Task: estimate the transition-state theory on r2SCAN+rVV10 result for a lone F atom on freestanding monolayer h-BN hosting a 21.8° tilt boundary of 5–7 rings with homonuclear B–B bonds (after relaxation the defect differs on its two sides, one called upper) (remark: not checked against measurements; bonds of the sheet break open; rough, by a factor of ten or more; no tunnelling).
Answer: log10 k in s⁻¹ for penetration from the landing site, arrival from above, 25 °C -44.2, log10 of the prefactor for crossing the barrier through the sheet in s⁻¹ (from where it lands from above, 25 °C) 12.1, log10 k in s⁻¹ for penetration from the landing site, arrival from above, 400 °C -12.7 and log10 of the prefactor for crossing the barrier through the sheet in s⁻¹ (from where it lands from above, 400 °C) 12.3

Task: estimate the transition-state theory on HSE06-D3(BJ) on r2SCAN+rVV10 geometries result for one S atom on free-standing monolayer h-BN with a single B vacancy (remark: not checked against measurements; only between two bound sites, not for getting free; leaving the opening costs more; rough, by a factor of ten or more; no tunnelling).
Answer: log10 of the rate constant in s⁻¹ for crossing the barrier through the sheet from the landing site at 25 °C -31.9 and log10 of the rate constant in s⁻¹ for crossing the barrier through the sheet from the landing site at 400 °C -6.9

Q: What does transition-state theory on rev-vdW-DF2 on r2SCAN+rVV10 geometries give for one N atom on free-standing 1H-MoS2 monolayer containing one O_S substitution in the upper S sublayer (remark: not checked against measurements; the atom probably desorbs more easily than it passes; rough, by a factor of ten or more; no tunnelling)?
A: The log10 k in s⁻¹ for penetration from the landing site, arrival from above, 25 °C is -11.8 and the log10 k in s⁻¹ for penetration from the landing site, arrival from above, 400 °C is 1.6.

Q: What does transition-state theory on HSE06-D3(BJ) on r2SCAN+rVV10 geometries give for one Si atom on free-standing monolayer h-BN with a single B vacancy (remark: not checked against measurements; only between two bound sites, not for getting free; leaving the opening costs more; rough, by a factor of ten or more; no tunnelling)?
A: The log10 of the rate constant in s⁻¹ for crossing the barrier through the sheet from the landing site at 25 °C is -26.5 and the log10 of the rate constant in s⁻¹ for crossing the barrier through the sheet from the landing site at 400 °C is -4.5.